r2SCAN+rVV10 gives a surface F atom (bonded to Al; level with the surface's top heavy atom; one of 7 alike) of fluorinated α-Al2O3(0001), with 5.1 terminal F and 5.1 bridging F per nm² a bond length F-Al of 1.63 Å.

r2SCAN+rVV10 predicts that an F atom (bonded to Al and 2 Ru of the surface) of reacted NF3 (split into N (on Al and Ru) and 3 × F (on Al and Ru)) on bare, unpassivated (110) RuAl (at a coverage of 1.00/nm²) (remark: other products may be lower) has a bond length F-Al (to the surface) of 1.76 Å, a shortest bond length F-Ru (to the surface) of 2.40 Å, a longest bond length F-Ru (to the surface) of 2.42 Å and a height above the adsorbate-free surface's top heavy atom of 1.4 Å.